Simulation summary

formula, case, theory, remark, result
amorphous indium gallium zinc oxide with an atomic ratio of In:Ga:Zn = 2:3:1, "Zn atom (bonded to 4 O; 2.28 Å from the defect) at interstitial H (charge -1; as H on metal; nearest metals Zn at 1.6 Å, Ga at 1.9 Å, Zn at 2.3 Å, Ga at 2.8 Å and Ga at 3.0 Å)", HSE06 on r²SCAN geometries, such values missed their lab check; a learned potential made the glass; usually not the lowest form at this charge, ⁶⁷Zn quadrupole coupling constant (C_Q) 27.0 MHz
amorphous indium gallium zinc oxide with an atomic ratio of In:Ga:Zn = 2:1:1, "Zn atom (bonded to 4 O; 3.59 Å from the defect) at an O vacancy (charge 0; the missing O was bonded to 3 In and 1 Zn; nearest metals Zn at 1.7 Å, In at 2.1 Å, In at 2.1 Å, In at 2.6 Å and In at 3.5 Å)", DFT-r2SCAN, such values missed their lab check; a learned potential made the glass, ⁶⁷Zn quadrupole coupling constant (C_Q) 25.4 MHz; ηQ 0.88
low-density a-InGaZnO4 (ρ = 5.53 g/cm³), "Zn atom (bonded to 4 O; 2.53 Å from the defect) at an O vacancy (charge +2; the missing O was bonded to 1 In, 2 Ga and 1 Zn; nearest metals In at 2.4 Å, Ga at 2.5 Å, Zn at 2.5 Å, Ga at 2.7 Å and Ga at 3.3 Å)", DFT-r2SCAN, such values missed their lab check; a learned potential made the glass, ⁶⁷Zn quadrupole coupling constant (C_Q) -33.9 MHz; ηQ 0.36
amorphous indium gallium zinc oxide with an atomic ratio of In:Ga:Zn = 1:1:4, "Zn atom (bonded to 4 O; 3.86 Å from the defect) at an O vacancy (charge 0; the missing O was bonded to 4 Zn; nearest metals Zn at 1.7 Å, Zn at 1.8 Å, Zn at 2.0 Å, Zn at 2.1 Å and Zn at 2.8 Å)", LAK on r²SCAN geometries, such values missed their lab check; a learned potential made the glass, ⁶⁷Zn quadrupole coupling constant (C_Q) 21.8 MHz
amorphous indium gallium zinc oxide with an atomic ratio of In:Ga:Zn = 1:3:6, "Zn atom (bonded to 5 O; 2.59 Å from the defect) at interstitial H (charge +1; as a hydroxyl; nearest metals Zn at 2.4 Å, Zn at 2.5 Å, Zn at 2.6 Å, Zn at 2.8 Å and Zn at 2.9 Å)", LAK on r²SCAN geometries, such values missed their lab check; a learned potential made the glass; includes a lasting rearrangement of the glass, ⁶⁷Zn quadrupole coupling constant (C_Q) -29.5 MHz
a-GaZnO (Ga:Zn = 2:1), "Zn atom (bonded to 4 O at 1.93 to 2.00 Å), defect-free, quenched sample 1", LAK on r²SCAN geometries, such values missed their lab check; a learned potential made the glass, ⁶⁷Zn quadrupole coupling constant (C_Q) -10.1 MHz
a-GaZnO (Ga:Zn = 1:2), "Zn atom (bonded to 4 O; 3.35 Å from the defect) at interstitial H (charge -1; as H on metal; nearest metals Zn at 1.6 Å, Zn at 1.8 Å, Zn at 2.8 Å, Zn at 3.2 Å and Ga at 3.3 Å)", DFT-r2SCAN, such values missed their lab check; a learned potential made the glass; usually not the lowest form at this charge; includes a lasting rearrangement of the glass, ⁶⁷Zn quadrupole coupling constant (C_Q) -19.6 MHz; ηQ 0.77
amorphous In-Zn oxide (In:Zn = 1:1), "Zn atom (bonded to 4 O; 3.48 Å from the defect) at an O vacancy holding two H (charge 0; as two H on metals; the missing O was bonded to 3 In and 1 Zn; nearest metals Zn at 1.9 Å, In at 2.1 Å, In at 2.2 Å, In at 2.7 Å and Zn at 3.2 Å)", LAK on r²SCAN geometries, such values missed their lab check; a learned potential made the glass, ⁶⁷Zn quadrupole coupling constant (C_Q) 16.7 MHz